Cr2Co3Ni3S8 (F222)
functional: OFR2
remark: doubtful: it includes the strain energy of another functional's geometry
energy of mixing from CrNi3S4 and CrCo3S4 in the P-43m structure: 0.834 meV/atom

CrCoNi2S4 (P-42m)
functional: PET-OMat-S (machine-learned potential)
energy of mixing from CrNi3S4 and CrCo3S4 in the P-43m structure: -5.839 meV/atom